Computed values

Calculations on ZnInGaS4 (I-4) with DD-r²SCANH yield a calculated E_gap of 3.52 eV.
Calculations on K2ZrRuO6 (Fm-3m, cubic) with PBEsol yield an E_form of -1.99 eV/atom.
With GAM, we obtain for ZrPd2Au (Fmmm) a V/N of 17.5 Å³/atom.
With PBEsol, we obtain for Hf2GeN (P6_3/mmc, hexagonal) (+2.4% biaxial strain parallel to (0001)) a V/N of 15.2 Å³/atom.
Calculations on MgAl2Te4 (P-42m, tetragonal) with rMGGAC yield an average electron effective mass of 0.66 m0.
Calculations on Ba2Sr2Ti2Se5S3 (P1, triclinic) with SCAN+rVV10 (remark: doubtful: it includes the strain energy of another functional's geometry) yield a ΔH_mix relative to BaSrTiS4 (P21/m) and BaSrTiSe4 (P21/m) of 0.705 meV per atom.
Calculations on CuGePTe (R3m, rhombohedral) with r²SCAN+D3(BJ)-ATM yield an E_form of -0.02 eV/atom.
With LDA, we obtain for KGaSnSeS3 (P1, triclinic) a G_H of 11.67 GPa, an aggregate Young's modulus Y (VRH) of 29.23 GPa, a polycrystalline Poisson's ratio ν (Hill average) of 0.252, an isotropic aggregate V_P of 3.123 km s⁻¹ and a speed of sound (shear waves, polycrystal) of 1.798 km s⁻¹.